Simulation summary

We ran r2SCAN+rVV10 on C8H4Cr2O8P2 (Cmce) (remark: doubtful) and found that its orientationally averaged effective hole mass (harmonic average) is 5.276 m_e.
When Na2Li2RhO4 (C2/m) is calculated with DFT (PBEsol), the formation energy is -1.45 eV atom⁻¹.